DFT results

According to rev-vdW-DF2, AlH(CH3) on Al/Rh-terminated RhAl(110) with 3.0 preadsorbed CH2CHCH2 per nm² (1.01 nm² cell) has a minimum bond length from adsorbed-species aluminum to surface rhodium of 2.39 Å, a shortest Al-Al bond length at the adsorbate/surface interface of 2.94 Å, a minimum bond length from adsorbed-species hydrogen to surface rhodium of 1.67 Å, an adsorbate Al–C bond length of 1.97 Å, an adsorbate C–H bond length of 1.10 Å and an adsorbate Al–H bond length of 1.94 Å.